Computed values

r2SCAN run on Fe5Be2P (space group I4/mmm) finished: density = 6.51 g/cm³, energy above competing phases = 161 meV/atom, cohesive energy = 4.35 eV/atom, states at Fermi level = 0.49 per eV per atom
r2SCAN run on Ba2TaO3(BO3) (space group P21/m) finished: density = 5.96 g/cm³, cohesive energy = 6.63 eV/atom